Computed values

| compound | symmetry | case | method | remark | result |
|---|---|---|---|---|---|
| Mg2Si2As3P | C2 | - | r²SCAN | - | longitudinal e_max 0.17 C m⁻²; maximum longitudinal piezoelectric strain constant 2.0 pC/N; max. piezo charge constant d (shear mode) 5.6 pC/N; absolute value of the hydrostatic piezoelectric charge coefficient 0.1 pC/N; highest longitudinal piezoelectric coefficient g 21.5 mV m/N; max. coupling kt² 0.2 % |
| GeV2O6 | P-1 | - | r2SCAN+U and HSE06 | - | ion-clamped dielectric constant 5.14; ionic dielectric constant 22.5; optical refractive index 2.27; birefringence 0.562; normal-incidence reflectance below the band gap 0.150; clamped-ion polarisability 12.9 Å³ per formula unit |
| Sr₂GaTaO₆ | I4/m, no. 87 | free carriers (electrons) | HSE06 + SOC | - | Seebeck coefficient at 900 K and a carrier concentration of 1e+18 cm⁻³ -777 μV/K; Seebeck coefficient at 900 K and a carrier concentration of 1e+19 cm⁻³ -578 μV/K; Seebeck coefficient at 900 K and a carrier concentration of 1e+20 cm⁻³ -382 μV/K; Seebeck coefficient at 900 K and a carrier concentration of 1e+21 cm⁻³ -200 μV/K |
| Cs₄Sb₂O₅ | Cm, no. 8 | free carriers (electrons) | HSE06 + SOC | - | Seebeck coefficient at 600 K and a carrier concentration of 1e+18 cm⁻³ -709 μV/K; Seebeck coefficient at 600 K and a carrier concentration of 1e+19 cm⁻³ -511 μV/K; Seebeck coefficient at 600 K and a carrier concentration of 1e+20 cm⁻³ -317 μV/K; Seebeck coefficient at 600 K and a carrier concentration of 1e+21 cm⁻³ -142 μV/K |
| W₅N₆ | P6₃/mcm, no. 193 | - | r²SCAN | - | W phonon band center 205 cm-1; N phonon band center 588 cm-1 |
| CuHg₂AlSe₄ | I4̄, no. 82 | - | r2SCAN+rVV10 | - | formation enthalpy -0.49 eV/atom |
| chalcopyrite AgAlS2 | I-42d | holes | HSE06 + SOC | - | Seebeck coefficient at 600 K and a carrier concentration of 1e+18 cm⁻³ 799 μV/K; Seebeck coefficient at 600 K and a carrier concentration of 1e+19 cm⁻³ 601 μV/K; Seebeck coefficient at 600 K and a carrier concentration of 1e+20 cm⁻³ 402 μV/K; Seebeck coefficient at 600 K and a carrier concentration of 1e+21 cm⁻³ 203 μV/K |
| NaDySe₂ | R3̄m, no. 166 | p-type conduction | HSE06 | - | Seebeck coefficient at 600 K and a carrier concentration of 1e+18 cm⁻³ 659 μV/K; Seebeck coefficient at 600 K and a carrier concentration of 1e+19 cm⁻³ 461 μV/K; Seebeck coefficient at 600 K and a carrier concentration of 1e+20 cm⁻³ 272 μV/K; Seebeck coefficient at 600 K and a carrier concentration of 1e+21 cm⁻³ 118 μV/K |
| Zn₃GaAlSe₆ | R3, no. 146 | - | r²SCAN | - | max. EO coefficient r_ij 3.51 pm/V; max. electro-optic FOM (n³r) 54.6 pm/V; maximum n³r/ε with ε along the applied field 5.64 pm/V |
| Mg₂SiO₄ | Cmc2₁, no. 36 | - | r²SCAN | signs depend on the cell's orientation | frequency-doubling coefficient d31 -0.23 pm/V; frequency-doubling coefficient d32 -0.09 pm/V; frequency-doubling coefficient d33 -0.05 pm/V |
| Sr₂NF | Fd3̄m, no. 227 | - | r²SCAN | - | single-axis rms displacement u_rms (Sr, 298 K) 0.086 angstrom; single-axis rms displacement u_rms (N, 298 K) 0.092 angstrom; single-axis rms displacement u_rms (F, 298 K) 0.136 angstrom |
| DyCu4In | F-43m | electrons | HSE06 | - | (PF/τ)_max (300 K) 2.5 ×10¹⁰ W/(m K² s); (PF/τ)_max (600 K) 12 ×10¹⁰ W/(m K² s); (PF/τ)_max (900 K) 32 ×10¹⁰ W/(m K² s) |
| olivine-type Mg₂GeS₄ | - | free carriers (electrons) | r2SCAN + SOC | - | (PF/τ)_max (300 K) 7.2 ×10¹⁰ W/(m K² s); (PF/τ)_max (600 K) 18 ×10¹⁰ W/(m K² s); (PF/τ)_max (900 K) 26 ×10¹⁰ W/(m K² s) |
| double perovskite Ba₂MnMoO₆ | - | at 300 K | r2SCAN+U | - | median free path of the heat carriers 9.2 nm; median v_g (heat carriers) 2.7 km s⁻¹; median heat-carrier lifetime 4.4 ps |
| cinnabar (HgS) | - | p-type conduction | HSE06 + SOC | - | (PF/τ)_max (300 K) 13 ×10¹⁰ W/(m K² s); (PF/τ)_max (600 K) 29 ×10¹⁰ W/(m K² s); (PF/τ)_max (900 K) 42 ×10¹⁰ W/(m K² s) |
| ZnC2O4 | P21/c | - | r²SCAN | - | vibrational contribution to the free energy at 50 K 113 meV per atom; vibrational contribution to the free energy at 100 K 111 meV per atom; vibrational contribution to the free energy at 200 K 103 meV per atom; vibrational contribution to the free energy at 298 K 89 meV per atom; vibrational contribution to the free energy at 600 K 17 meV per atom; vibrational contribution to the free energy at 1000 K -126 meV per atom |